Calculated properties

monoclinic HfO<sub>2</sub> [P2<sub>1</sub>/c, No. 14], Cu-Ba pair (Cu<sub>i</sub>–Ba<sub>Hf</sub>), charge +1, spin 1, about C1 symmetry, nucleus: Hf with 7 O at 2.03 to 2.37 Å, 3.35 Å from the atom with the most spin | DD-PBE0 on HSE06 geometries (remark: hardly checked against measurements for such a metal; the isotropic part lacks core polarization) | ¹⁷⁷Hf isotropic hyperfine parameter a<sub>iso</sub>: -11.3 MHz | dipolar ¹⁷⁷Hf hyperfine coupling constant T (A∥ = a<sub>iso</sub> + 2T): 0.29 MHz
ZrHfO<sub>4</sub> [Pc, No. 7], Mg-C pair (Mg<sub>Hf</sub>–C<sub>O</sub>), polar orthorhombic phase, Hf and Zr in alternate (001) planes, charge +1, spin 1/2, on the O site with 2 Hf and 1 Zr at a mean 2.11 Å, about C1 symmetry, nucleus: Hf with 6 O at 2.10 to 2.27 Å and 1 C at 2.26 Å, 2.26 Å from the atom with the most spin | r²SCAN on HSE06 geometries (remark: this charge is never the stable one; the isotropic part lacks core polarization) | ¹⁷⁷Hf isotropic hyperfine parameter a<sub>iso</sub>: -18.8 MHz | dipolar ¹⁷⁷Hf hyperfine coupling constant T (A∥ = a<sub>iso</sub> + 2T): 3.90 MHz